Calculated properties

When Zr2V3Ni (R-3m) is calculated with MACE-MPA-0 (machine-learned potential), the G_VRH is 35.46 GPa, the VRH Young's modulus is 97.19 GPa, the elastic tensor component C11 is 171.0 GPa, the elastic tensor component C12 is 119.0 GPa, the elastic tensor component C13 is 86.86 GPa and the elastic tensor component C33 is 196.6 GPa. When HfLi8O6 (R-3, No. 148) is calculated with rSCAN, the calculated E_gap is 6.0 eV. When ZnP4 (P21/c) (on the lattice of CdP4) is calculated with DFT-LDA, the calculated direct band gap is 0.534 eV. We ran DFT (PBE) on VTi3O8 (Cmmm, No. 65) (started as Cmmm (form 1)) and found that its maximum site-projected spin moment is 0.679 Bohr magnetons. We ran r2SCAN meta-GGA on VTaNb4C2N4 (Cm, No. 8) (+1% uniaxial strain along [100]) and found that its volume per atom is 11 Å^3/atom. When a 2D sheet of ordered GeS0.5Se0.5 (+0.5% biaxial strain in its plane) is calculated with rev-vdW-DF2, the total energy per atom referenced to zero strain is 0.326 meV atom⁻¹ and the average in-plane stress σ2D (+ tensile, − compressive) is 0.286 N/m. When ordered Mg0.5Zn0.5SiO3 (Cm, No. 8) (on the lattice of MgZnGe2O6) is calculated with HSE06@PBE, the calculated direct band gap is 3.611 eV. When CaPbZr2O6 (Amm2) is calculated with MACE-MPA-0 (machine-learned potential), the volume per atom is 15 Å^3/atom. We ran DFT (PBE) on In2O3 (Pbcn) (+0.5% biaxial strain in the (001) plane) (remark: doubtful) and found that its orientationally averaged effective hole mass (harmonic average) is 2.340 m0. When cubic WO3 (+0.75% biaxial strain in the (110) plane) is calculated with DFT (PBEsol) (remark: doubtful), the softest optical mode frequency at q = 0 (negative if unstable) is -334.1 cm⁻¹. When In8CoEu2 (P4/mmm, No. 123) is calculated with PBE+U, the E_form is -0.3 eV atom⁻¹. When Mo3W2Ta2 (C2/m, No. 12) is calculated with PET-OMat-S (machine-learned potential) (remark: without LO-TO splitting), the ω_max(Γ) is 229 cm⁻¹.